DFT results

Cs3RbOBr2 (Immm)
functional: HSE06
V/N: 42.1 Å³/atom

Mo8Ru (I4/mmm)
functional: PET-OMAD-S (machine-learned potential)
C44: 75.80 GPa
Voigt-Reuss-Hill Poisson ratio ν_VRH: 0.357
longitudinal wave speed c_L in a polycrystal: 5.955 km/s
polycrystalline transverse sound velocity: 2.808 km/s
elastic-constant Debye temperature T_D: 380.1 K